Crystal  Space group  Case  Theory  Remark  Substitution energy [eV]
AgAlO₂  Pna2₁  substitutional S on the O site (S_O) (3-fold site), substituted fraction x = 1/16  PBEsol  doubtful: two programs disagree under PBEsol  2.53
Hf₃Si₂  P4/mbm  substitutional Be on the Si site (Be_Si), substituted fraction x = 1/12  HSE06  doubtful: it includes the strain energy of another functional's geometry  1.86